First-principles data

- pyrophanite (manganese(II) titanate): revPBE+D3 (remark: D3 may have made this false) calculated direct band gap 1.59 eV
- half-Heusler DyNiSb, with r2SCAN cell and atomic positions: LC-ωPBE (remark: 4f levels left out) calculated direct band gap 5.10 eV